Computed values

Crystal; Space group; System; Theory; Remark; Result; experiment
4H-Ge; P63/mmc; at 3 gigapascals; DFT-PBE; -; change in volume -4.344 %; -
δ-GaSe; P63mc; -; PBE+D3(BJ); -; "lattice constant a 3.779 Å; lattice constant c 31.82 Å; density 5.019 g/cm³; mean distance to the nearest neighbour 2.467 Å; shortest distance from Ga to its first shell of neighbours 2.451 Å; longest distance from Ga to its first shell of neighbours 2.483 Å"; "a = 3.755, c = 31.99 Å (δ, single crystal, X-ray diffraction); GaSe (hexagonal, P63/mmc): density 5.03 g/cm³"
C3 Ge2 Si3; Cmm2; -; DFT-PBEsol; -; computed band gap 0.00 eV; -
Mn3O4; Fdd2; -1.6% uniaxial strain along [001]; DFT-PBEsol; -; computed band gap 0.70 eV; -
Co1 Ge1 Ni3 Si3; Pm; +1% isotropic strain within the (010) plane; DFT-PBEsol; -; volume 12.1 Å³/atom; -
ordered Cd0.5Zn0.5O; Cm; -2% isotropic strain within the (001) plane; DFT-PBEsol; -; "longest distance from Zn to its first shell of neighbours 1.996 Å; strain normal to the (001) plane 2.941 %"; -
Ir1 O8 Ru1 Sr4; C2/m; -1% isotropic strain within the (010) plane; DFT-PBEsol; -; "density of states within about 0.4 eV of the Fermi level 0.440 states/eV per atom; spin polarisation near the Fermi level -2.19 %; energy relative to the unstrained cell 2.111 meV/atom; mean in-plane stress, positive in tension -2.386 GPa"; -
Al2 As6 In5 P1; Imm2; (001) plane strained biaxially by -1.5%, remaining dimensions unchanged; DFT-PBEsol; -; "hole mass (harmonic mean over directions) 0.081 m_e; energy relative to the unstrained cell 5.299 meV/atom; mean in-plane stress, positive in tension -2.205 GPa"; -
B6N5P; P-6m2; -; r2SCAN+D3(BJ); doubtful; energy of formation -0.63 eV/atom; -
O3 Pb1 Si1; Pm-3m; (111) plane strained biaxially by +1.6%, remaining dimensions unchanged; DFT-PBE; -; "hole mass (harmonic mean over directions) 0.519 m_e; energy relative to the unstrained cell 7.952 meV/atom; mean in-plane stress, positive in tension 7.769 GPa"; -
Cd2 O1 Se1; R-3m; -; DFT-PBEsol; -; energy of formation -0.62 eV/atom; -
Pb5STe4; I4/mmm; -; DFT-PBEsol; -; "lattice constant a 4.495 Å; lattice constant c 31.66 Å; density 8.194 g/cm³; mean distance to the nearest neighbour 3.101 Å; shortest distance from Pb to its first shell of neighbours 2.931 Å; longest distance from Pb to its first shell of neighbours 3.302 Å"; -
Co3 Ge1 Pd1 Si3; R3; -; DFT-PBE; -; "lattice constant a 6.449 Å; lattice constant c 8.088 Å; density 7.526 g/cm³; mean distance to the nearest neighbour 2.358 Å; shortest distance from Si to its first shell of neighbours 2.337 Å; longest distance from Si to its first shell of neighbours 2.989 Å"; -
ordered W0.25Mo0.75O2; P-6m2; -; rev-vdW-DF2; -; mean electron mass 0.65 m_e; -
Ge1 N4 Si2; Pm; (100) plane strained biaxially by +1%, remaining dimensions unchanged; DFT-PBEsol; -; mean electron mass 0.39 m_e; -
Ti2SiN; R-3m; -; PET-OMat-S (machine-learned potential); -; energy of formation -1.14 eV/atom; -
Hf3 N8 Si3; R3; -; DFT-PBE; -; static permittivity 20.7; -
O8 Si3 Ti1; P2/m; -; DFT-r2SCAN; -; "transverse speed of sound in a polycrystal 6.671 km/s; elastic Debye temperature 1081 K"; -
C1 Ge4 Hf1 Si4; R3m; -; PET-MAD-S 1.6 (machine-learned potential); -; energy of formation 0.34 eV/atom; -
Mg4 S2 Te3 Zn1; Cm; in the unit cell of Cd4ZnS2Te3; DFT-PBE; doubtful; mean electron mass 0.16 m_e; -
Fe9PtNi2; P4/mmm; at 15 GPa; DFT-PBE; -; computed band gap 0.00 eV; -
KSrNbSbO6; F-43m; -; revTPSS; doubtful: it includes the strain energy of another functional's geometry; energy of formation -2.24 eV/atom; -
K2 Nb1 O6 Ta1; R3m; -; PW91; doubtful; hole mass (harmonic mean over directions) 1.494 m_e; -
AlNO4; P3221; -; PBE0@PBE; -; computed smallest direct gap 8.707 eV; -
Pb2HfTiO6; P4mm; -1.5% biaxial strain in the (100) plane; DFT-PBE; -; computed smallest direct gap 2.763 eV; -
Ta5NbN6; Cm; +3% uniaxial strain along [100], other dimensions held; DFT-r2SCAN; doubtful; density of states within about 0.4 eV of the Fermi level 0.108 states/eV per atom; -
ordered Ge0.625Si0.375; P3m1; at 2 gigapascals; DFT-PBE; -; lowest optical phonon at the zone centre (negative if imaginary) 50.67 cm⁻¹; -
Al1 Cu1; Pm-3m; -; DFT-PBE; without LO-TO splitting; top optical phonon 241 cm-1; -
In3GaN4; P3m1; -0.8% uniaxial strain along [0001]; DFT-PBE; -; "lattice constant a 3.500 Å; lattice constant c 11.28 Å; density 6.523 g/cm³; mean distance to the nearest neighbour 2.095 Å; shortest distance from N to its first shell of neighbours 1.947 Å; longest distance from N to its first shell of neighbours 2.197 Å"; -
Al2 C1 N1 Zr4; P-3m1; -1.2% isotropic strain within the (0001) plane; DFT-PBEsol; -; strain normal to the (0001) plane 0.982 %; -
C1 Ge1 Pb2; P63mc; uniaxial strain ∥ [1-100]: +1.2%; DFT-PBE; -; "lattice constant a 4.143 Å; lattice constant c 14.15 Å; density 7.950 g/cm³; mean distance to the nearest neighbour 2.462 Å; shortest distance from C to its first shell of neighbours 2.342 Å; longest distance from C to its first shell of neighbours 2.477 Å"; -
Au2InSn2Sb; P-4m2; -; LAK; doubtful: it includes the strain energy of another functional's geometry; energy of formation 0.07 eV/atom; -